Calculated properties

Compound; Space group; Case; Functional; Remark; Result
In8Zn; I4/mmm; -; r2SCAN; doubtful; near-Fermi-level density of states (DOS, window half-width ≈ 0.2 eV) 0.374 states/eV per atom
(110) Al2RhRu surface; Fm-3m; 10.5 Å film; MVS; doubtful; near-Fermi-level density of states (DOS, window half-width ≈ 0.2 eV) 0.402 states/eV per atom
(100) S2Sb5Se5 surface; C2/m; 6.6 Å film; PBEsol; doubtful; near-Fermi-level density of states (DOS, window half-width ≈ 0.2 eV) 0.257 states/eV per atom
(010) N2OZr8 surface; C2/m; 11.5 Å film; r2SCAN+rVV10; -; near-Fermi-level density of states (DOS, window half-width ≈ 0.2 eV) 0.712 states/eV per atom
(010) RuTi3 surface; Immm; 6.7 Å film; r2SCAN+rVV10; -; near-Fermi-level density of states (DOS, window half-width ≈ 0.2 eV) 1.310 states/eV per atom
VCr2Mn3; P4/mmm; (101) surface, 8.0 Å film; PBEsol; -; near-Fermi-level density of states (DOS, window half-width ≈ 0.2 eV) 1.110 states/eV per atom
Co5GeSi4; P4/m; (110) surface, 9.1 Å film; HSE06; -; near-Fermi-level density of states (DOS, window half-width ≈ 0.2 eV) 0.201 states/eV per atom
TiTa2W4; C2/m; (001) surface, 7.1 Å film; PBEsol; -; near-Fermi-level density of states (DOS, window half-width ≈ 0.2 eV) 1.017 states/eV per atom
(110) CoFe4Zr5 surface; P4/mmm; 4.4 Å film; r2SCAN; -; "near-Fermi-level density of states (DOS, window half-width ≈ 0.2 eV) 1.000 states/eV per atom; spin polarisation near the Fermi level -40.95 %; largest local spin magnetic moment μ_spin 2.501 μB"
(100) Ni4Pt7 surface; P-1; 13.6 Å film; PBEsol; -; "near-Fermi-level density of states (DOS, window half-width ≈ 0.2 eV) 1.626 states/eV per atom; spin polarisation near the Fermi level -41.57 %; largest local spin magnetic moment μ_spin 0.843 μB"
CuIr2Zn; P4mm; -; r2SCAN; -; "near-Fermi-level density of states (DOS, window half-width ≈ 0.2 eV) 0.702 states/eV per atom; mean magnitude of the group velocity on the Fermi surface 3.724 10⁵ m/s"
(100) zirconium disilicide surface; Cmcm; 9.2 Å film; r2SCAN; -; near-Fermi-level density of states (DOS, window half-width ≈ 0.2 eV) 0.547 states/eV per atom
PdScY; P-62m; -; r2SCAN; -; near-Fermi-level density of states (DOS, window half-width ≈ 0.2 eV) 1.134 states/eV per atom
(110) Ga2La5 surface; Ibam; 14.0 Å film; HSE12s; -; near-Fermi-level density of states (DOS, window half-width ≈ 0.2 eV) 0.951 states/eV per atom
Ag4Cu5; -; (001)-oriented slab, about 12 Å thick ({531} on the underlying cubic axes), with Rh for the outermost Ag; HSE06; -; near-Fermi-level density of states (DOS, window half-width ≈ 0.2 eV) 0.284 states/eV per atom
BaGa2MgZn; I-4m2; -; v2-sregTM; -; near-Fermi-level density of states (DOS, window half-width ≈ 0.2 eV) 0.444 states/eV per atom